{"compound": "ZrC2", "space_group": "I41/amd", "method": "LDA", "density of states within about 0.2 eV of the Fermi level [states/eV per atom]": 0.557}
{"compound": "rhombohedral ZnOsAs₂ (zinc osmium arsenide)", "space_group": "R3m", "method": "PBE", "density of states within about 0.2 eV of the Fermi level [states/eV per atom]": 0.778, "mean Fermi velocity [10⁵ m/s]": 3.477}
{"compound": "rhombohedral TiBi₂AlO₆ (titanium bismuth aluminum oxide)", "space_group": "R3", "method": "r²SCAN", "density of states within about 0.2 eV of the Fermi level [states/eV per atom]": 0.310}
{"compound": "ScNbGe4", "space_group": "F222", "method": "PBEsol", "density of states within about 0.2 eV of the Fermi level [states/eV per atom]": 0.346}
{"compound": "cubic Ta-Pd compound TaPd₅", "space_group": "F4̄3m", "system": "on the lattice of HfPd5", "method": "LDA", "density of states within about 0.2 eV of the Fermi level [states/eV per atom]": 0.536}
{"compound": "orthorhombic PdNiGe₂ (palladium nickel germanide)", "space_group": "Pmn2₁", "system": "+3.6% biaxial strain in the (001) plane, other dimensions held", "method": "r²SCAN", "density of states within about 0.2 eV of the Fermi level [states/eV per atom]": 0.305}
{"compound": "orthorhombic PtNiSi₂ (platinum nickel silicide)", "space_group": "Pmn2₁", "method": "LDA (VWN)", "density of states within about 0.2 eV of the Fermi level [states/eV per atom]": 0.255}
{"compound": "PdTa₂S₄Se₂", "system": "freestanding sheet", "method": "LDA", "density of states within about 0.2 eV of the Fermi level [states/eV per atom]": 0.143}
{"compound": "orthorhombic Pt-Sn compound PtSn₄", "space_group": "Ccce", "system": "+3% uniaxial strain along [001], other dimensions held", "method": "PBEsol", "density of states within about 0.2 eV of the Fermi level [states/eV per atom]": 0.304}
{"compound": "cubic Pt-Ti compound PtTi", "space_group": "Pm3̄m", "system": "on the lattice of NiTi", "method": "WC", "density of states within about 0.2 eV of the Fermi level [states/eV per atom]": 1.219, "mean Fermi velocity [10⁵ m/s]": 4.601}
{"compound": "rhombohedral Au-Sn compound Au₅Sn", "space_group": "R32", "system": "on the lattice of Au5Ga", "method": "LDA", "density of states within about 0.2 eV of the Fermi level [states/eV per atom]": 0.252}
{"compound": "cubic ordered Si₀.₅Sn₀.₅", "space_group": "Pm3̄m", "method": "revTPSS", "density of states within about 0.2 eV of the Fermi level [states/eV per atom]": 0.544, "mean Fermi velocity [10⁵ m/s]": 14.00}
{"compound": "RuNbO4", "space_group": "Cmmm", "system": "on the lattice of VNbO4", "method": "revPBE", "density of states within about 0.2 eV of the Fermi level [states/eV per atom]": 0.514, "spin polarisation near the Fermi level [%]": -36.32, "largest spin moment on one atom [μB]": 0.734}
{"compound": "SnSi4CGe4", "space_group": "R3m", "method": "LAK", "density of states within about 0.2 eV of the Fermi level [states/eV per atom]": 0.085}
{"compound": "Ag5AsBr2", "space_group": "R-3m", "method": "r²SCAN", "density of states within about 0.2 eV of the Fermi level [states/eV per atom]": 0.162}
{"compound": "tetragonal MoSiC₂", "space_group": "P4̄m2", "method": "PBEsol", "density of states within about 0.2 eV of the Fermi level [states/eV per atom]": 0.668, "mean Fermi velocity [10⁵ m/s]": 3.937}
{"compound": "L12 Pt₃Al", "system": "+3% uniaxial strain along [110]", "method": "PBE", "density of states within about 0.2 eV of the Fermi level [states/eV per atom]": 0.713, "mean Fermi velocity [10⁵ m/s]": 3.710, "energy relative to the unstrained cell [meV/atom]": 8.867, "uniaxial stress, positive in tension [GPa]": 5.742}
{"compound": "cubic PbCaFeBiO₆", "space_group": "F4̄3m", "method": "r²SCAN", "remark": "doubtful", "density of states within about 0.2 eV of the Fermi level [states/eV per atom]": 0.055, "spin polarisation near the Fermi level [%]": 27.02}
{"compound": "trigonal Nd₂O₂Se", "space_group": "P3̄m1", "system": "-2% biaxial strain in the (0001) plane", "method": "PBEsol", "remark": "doubtful", "density of states within about 0.2 eV of the Fermi level [states/eV per atom]": 4.856}
{"compound": "PdMg", "space_group": "Pm-3m", "system": "on the lattice of PdAl", "method": "PBEsol", "density of states within about 0.2 eV of the Fermi level [states/eV per atom]": 0.432, "mean Fermi velocity [10⁵ m/s]": 7.765}
{"compound": "orthorhombic ordered Hf₀.₅Ti₀.₅GeSi", "space_group": "F222", "method": "LAK", "density of states within about 0.2 eV of the Fermi level [states/eV per atom]": 0.323}
{"compound": "orthorhombic Si₄CGe₃", "space_group": "Amm2", "system": "-0.8% uniaxial strain along [010]", "method": "r²SCAN", "remark": "doubtful", "density of states within about 0.2 eV of the Fermi level [states/eV per atom]": 0.096}
{"compound": "Li2Zn", "space_group": "R3m", "system": "on the lattice of Li2Ag", "method": "PBE", "density of states within about 0.2 eV of the Fermi level [states/eV per atom]": 0.414, "mean Fermi velocity [10⁵ m/s]": 7.802}
{"compound": "CaCuOTe", "space_group": "Pmmm", "method": "PBE+U", "density of states within about 0.2 eV of the Fermi level [states/eV per atom]": 0.475, "mean Fermi velocity [10⁵ m/s]": 3.789}